First-principles data

Within DFT (PBEsol), ordered TiGa₀.₇₅Al₀.₂₅ in No. 25 is found to have a theoretical bandgap of 0.00 eV.